{"formula": "Ti3SrBa2O9", "sg": "Pm", "case": "neutral Ti(Ba) (site 2 of 2), periodic cell with 30 atoms", "xc": "r²SCAN", "average nearest-neighbor outward relaxation at the defect site [Å]": -0.032, "maximum atomic displacement in the host lattice [Å]": 0.396}
{"formula": "ordered In0.25Ga0.75Se", "sg": "P3m1", "case": "P(Se) (site 4 of 4), 1 out of 16", "xc": "HSE", "remark": "doubtful", "total magnetic moment per cell [μ_B]": 0.500, "largest single-site spin moment (m_max) [μ_B]": 0.111}